Computed values

monoclinic Nb3HfS8 in C2/m by rVV10 => V/N 20.5 A^3/atom